Simulation summary

According to r²SCAN+SOC, hafnium dioxide (#61) has a VB spin splitting of 0.00 meV, a VB spin-splitting coefficient α of 0.00 eV Å, a spin-orbit-induced spin splitting in the conduction band of 0.00 meV and a conduction-band spin-splitting coefficient α of 0.00 eV Å. At the r²SCAN+SOC level, Na₆CeO₅ (#107) shows a VB spin splitting of 0.00 meV and a spin-orbit-induced spin splitting in the conduction band of 1 meV. At the r²SCAN+SOC level, SrCd₃Br₈ (#166) shows a VB spin splitting of 0.00 meV, a VB spin-splitting coefficient α of 0.00 eV Å, a spin-orbit-induced spin splitting in the conduction band of 0.00 meV and a conduction-band spin-splitting coefficient α of 0.00 eV Å. According to r²SCAN+SOC, NaAuH2 (R-3m) has a VB spin splitting of 0.00 meV, a VB spin-splitting coefficient α of 0.00 eV Å, a spin-orbit-induced spin splitting in the conduction band of 0.00 meV and a conduction-band spin-splitting coefficient α of 0.00 eV Å. At the r²SCAN+SOC level, Rb₃KBr₄ (#221) shows a VB spin splitting of 0.00 meV, a VB spin-splitting coefficient α of 0.00 eV Å, a spin-orbit-induced spin splitting in the conduction band of 0.00 meV and a conduction-band spin-splitting coefficient α of 0.00 eV Å. According to r²SCAN+SOC, Cs₂PbCu₂Br₆ (#12) has a VB spin splitting of 0.00 meV, a VB spin-splitting coefficient α of 0.00 eV Å, a spin-orbit-induced spin splitting in the conduction band of 0.00 meV and a conduction-band spin-splitting coefficient α of 0.00 eV Å. According to r²SCAN+SOC, La₃O₃S (#148) has a VB spin splitting of 0.00 meV, a VB spin-splitting coefficient α of 0.00 eV Å, a spin-orbit-induced spin splitting in the conduction band of 0.00 meV and a conduction-band spin-splitting coefficient α of 0.00 eV Å. At the r²SCAN+SOC level, CaSO4 (Pmn21) shows a VB spin splitting of 0.00 meV and a spin-orbit-induced spin splitting in the conduction band of 0.00 meV. At the r²SCAN+SOC level, Cu₂ZnSiTe₂Se₂ (#42) shows a VB spin splitting of 11 meV, a VB spin-splitting coefficient α of 0.44 eV Å, a spin-orbit-induced spin splitting in the conduction band of 13 meV and a conduction-band spin-splitting coefficient α of 0.40 eV Å. According to r²SCAN+SOC, Cs₂NpNb₃O₁₂ (#166) has a VB spin splitting of 0.00 meV, a VB spin-splitting coefficient α of 0.00 eV Å, a spin-orbit-induced spin splitting in the conduction band of 0.00 meV and a conduction-band spin-splitting coefficient α of 0.00 eV Å. According to r²SCAN+SOC, C8H17NSSi (P-1) has a VB spin splitting of 0.00 meV, a VB spin-splitting coefficient α of 0.00 eV Å, a spin-orbit-induced spin splitting in the conduction band of 0.00 meV and a conduction-band spin-splitting coefficient α of 0.00 eV Å. At the r²SCAN+SOC level, BaYIO₆ (#149) shows a VB spin splitting of 0.00 meV and a spin-orbit-induced spin splitting in the conduction band of 0.00 meV. At the r²SCAN+SOC level, Na₂SiS₃ (#14) shows a VB spin splitting of 0.00 meV, a VB spin-splitting coefficient α of 0.00 eV Å, a spin-orbit-induced spin splitting in the conduction band of 0.00 meV and a conduction-band spin-splitting coefficient α of 0.00 eV Å. At the r²SCAN+SOC level, Bi2Mo3O12 (P21/c) shows a VB spin splitting of 0.00 meV, a VB spin-splitting coefficient α of 0.00 eV Å, a spin-orbit-induced spin splitting in the conduction band of 0.00 meV and a conduction-band spin-splitting coefficient α of 0.00 eV Å. According to r²SCAN+SOC, NaYSiS₄ (#11) has a VB spin splitting of 0.00 meV, a VB spin-splitting coefficient α of 0.00 eV Å, a spin-orbit-induced spin splitting in the conduction band of 0.00 meV and a conduction-band spin-splitting coefficient α of 0.00 eV Å. According to r²SCAN+SOC, CsTl₂TaO₄ (#44) has a VB spin splitting of 4 meV, a VB spin-splitting coefficient α of 0.17 eV Å, a spin-orbit-induced spin splitting in the conduction band of 0.00 meV and a conduction-band spin-splitting coefficient α of 0.11 eV Å. At the r²SCAN+SOC level, Sr3As2O (Pbam) shows a VB spin splitting of 0.00 meV, a VB spin-splitting coefficient α of 0.00 eV Å, a spin-orbit-induced spin splitting in the conduction band of 0.00 meV and a conduction-band spin-splitting coefficient α of 0.00 eV Å. According to r²SCAN+SOC, Na₂SrV₂O₇ (#155) has a VB spin splitting of 0.00 meV, a spin-orbit-induced spin splitting in the conduction band of 13 meV and a conduction-band spin-splitting coefficient α of 0.23 eV Å. At the r²SCAN+SOC level, CaMg2BiP (P3m1) shows a VB spin splitting of 0.00 meV, a spin-orbit-induced spin splitting in the conduction band of 5 meV and a conduction-band spin-splitting coefficient α of 0.34 eV Å. At the r²SCAN+SOC level, Na₈GeO₆ (#185) shows a VB spin splitting of 0.00 meV and a spin-orbit-induced spin splitting in the conduction band of 0.00 meV. At the r²SCAN+SOC level, CsK2Tl3F6 (C2/m) shows a VB spin splitting of 0.00 meV, a VB spin-splitting coefficient α of 0.00 eV Å, a spin-orbit-induced spin splitting in the conduction band of 0.00 meV and a conduction-band spin-splitting coefficient α of 0.00 eV Å. At the r²SCAN+SOC level, Cs₄UO₂(CO₃)₃ (#15) shows a VB spin splitting of 0.00 meV, a VB spin-splitting coefficient α of 0.00 eV Å, a spin-orbit-induced spin splitting in the conduction band of 0.00 meV and a conduction-band spin-splitting coefficient α of 0.00 eV Å. At the r²SCAN+SOC level, SeS (C2) shows a VB spin splitting of 5 meV, a spin-orbit-induced spin splitting in the conduction band of 13 meV and a conduction-band spin-splitting coefficient α of 0.36 eV Å. According to r²SCAN+SOC, InGaSe₃ (#169) has a VB spin splitting of 0.00 meV, a VB spin-splitting coefficient α of 0.07 eV Å, a spin-orbit-induced spin splitting in the conduction band of 0.00 meV and a conduction-band spin-splitting coefficient α of 0.05 eV Å.